Calculated properties

At the r2SCAN level, a neutral vacant Rh site in Ga5 Rh2 (space group P1̄, No. 2) (28 atoms per supercell) shows a mean outward shift of the defect site's first shell of neighbours of -0.026 Å and a largest shift of a host atom of 0.261 Å. According to r2SCAN, a neutral As-on-P antisite in In3GaP2As2 (space group Fmm2) (32-atom cell) has a mean outward shift of the defect site's first shell of neighbours of 0.059 Å and a largest shift of a host atom of 0.071 Å. According to r2SCAN, a neutral vacant Sc site (next to 4 Sc and 8 Y) in Sc3 Y5 (space group P4mm, No. 99) (32 atoms per supercell) has a mean outward shift of the defect site's first shell of neighbours of 0.039 Å and a largest shift of a host atom of 0.105 Å. At the r2SCAN level, a neutral vacant Cu site (5-fold site) in Ag1 Cu3 Sb4 Sr2 (space group P4̄m2, No. 115) (30 atoms per supercell) shows a mean outward shift of the defect site's first shell of neighbours of -0.047 Å and a largest shift of a host atom of 0.156 Å. At the PBEsol level, a neutral vacant Te site (site 4 of 4) in Sn1 Te8 Zr3 (space group P6₃mc, No. 186) (24 atoms per supercell) shows a mean outward shift of the defect site's first shell of neighbours of -0.275 Å and a largest shift of a host atom of 1.164 Å. At the HSE06 level, a neutral vacant Si site in Ge1 In2 O7 Si1 (space group Cm, No. 8) (44 atoms per supercell) shows a mean outward shift of the defect site's first shell of neighbours of -0.210 Å and a largest shift of a host atom of 1.165 Å. At the r2SCAN level, a neutral vacant C site (next to 3 Mo, 2 Nb and 1 Ti) in C4 Mo2 Nb1 Ti1 (space group P1̄, No. 2) (32 atoms per supercell) shows a mean outward shift of the defect site's first shell of neighbours of 0.104 Å and a largest shift of a host atom of 0.143 Å. At the r2SCAN level, a neutral vacant Sb site (site 1 of 5) in In7 P2 Sb5 (space group Cm, No. 8) (42 atoms per supercell) shows a mean outward shift of the defect site's first shell of neighbours of -0.392 Å and a largest shift of a host atom of 0.597 Å. At the r2SCAN level, a neutral Cu-on-Zr antisite (8-fold site) in Zr4RhCu3 (space group R-3m) (32-atom cell) shows a mean outward shift of the defect site's first shell of neighbours of -0.063 Å and a largest shift of a host atom of 0.298 Å. At the r2SCAN level, a neutral Ti vacancy (6-fold site) in Ti3Si2 (space group P4/mbm) (30-atom cell) shows a mean outward shift of the defect site's first shell of neighbours of -0.079 Å and a largest shift of a host atom of 0.139 Å. At the r2SCAN level, a neutral vacant Rh site (11-fold site) in Hf1 P3 Rh6 Si1 (space group P6̄, No. 174) (33 atoms per supercell) shows a mean outward shift of the defect site's first shell of neighbours of -0.047 Å and a largest shift of a host atom of 0.613 Å. At the r²SCAN+rVV10 level, a neutral vacant Te site (site 3 of 3) in Mo2 S5 Te3 W2 (space group P3m1, No. 156) (48 atoms per supercell) shows a mean outward shift of the defect site's first shell of neighbours of -0.072 Å and a largest shift of a host atom of 0.086 Å. According to r2SCAN, a neutral Y antisite on the Sc site (site 2 of 4) in Al1 N6 Sc4 Y1 (space group Cm, No. 8) (24 atoms per supercell) has a mean outward shift of the defect site's first shell of neighbours of 0.064 Å and a largest shift of a host atom of 0.068 Å. According to r2SCAN, a neutral vacant La site (site 1 of 2) in La1 O1 Sr1 (space group P1̄, No. 2) (36 atoms per supercell) has a mean outward shift of the defect site's first shell of neighbours of 0.339 Å and a largest shift of a host atom of 0.374 Å. At the r2SCAN level, a neutral Y antisite on the Al site in Al1 Y2 Zn1 (space group P4/mmm, No. 123) (32 atoms per supercell) shows a mean outward shift of the defect site's first shell of neighbours of 0.160 Å and a largest shift of a host atom of 0.207 Å. At the r2SCAN level, a neutral vacant Y site (site 2 of 2) in Sb5 Se1 Y6 (space group C2/m, No. 12) (36 atoms per supercell) shows a mean outward shift of the defect site's first shell of neighbours of 0.007 Å and a largest shift of a host atom of 0.148 Å.